glassy Al<sub>2</sub>O<sub>3</sub>-La<sub>2</sub>O<sub>3</sub>-SiO<sub>2</sub> (33.3 mol% SiO<sub>2</sub> and 30 mol% La<sub>2</sub>O<sub>3</sub>, balance Al<sub>2</sub>O<sub>3</sub>) was studied in r²SCAN (remark: a learned potential made the glass), where its calculated band gap (tail states included) equals 4.32 eV.

Within r2SCAN with HSE06's shift, amorphous B68Y17Si15 oxide (remark: a learned potential made the glass) is found to have a calculated Tauc optical gap of 6.85 eV and a n (λ = 633 nm) of 1.614.